| Crystal | Symmetry | Case | Method | Remark | Result |
|---|---|---|---|---|---|
| HgZn2STeSe | #8 | - | optPBE-vdW | doubtful: it includes the strain energy of another functional's geometry | formation energy from the elements -0.43 eV atom⁻¹ |
| Fe3Co2PtNi6 | P3m1 | Ag substituting for Ni (site 2 of 6), 16.7% Ag | optB88-vdW | - | electronic DOS in a window of about ±0.4 eV centered on the Fermi energy 1.242 states/eV per atom; near-EF spin polarization -57.82 %; net spin magnetization integrated over the cell 14.31 Bohr magnetons; maximum atom-resolved spin moment 2.683 Bohr magnetons |